Computed values

CaHfMgN4Zr (P2/m) was studied in r²SCAN (remark: doubtful), where its electron band mass equals 0.33 mₑ.